{"formula": "RbCdInCl6", "sg": "P312", "case": "(11-20) surface, 10.0 Å film", "xc": "r2SCAN", "surface energy [J m-2]": 0.21}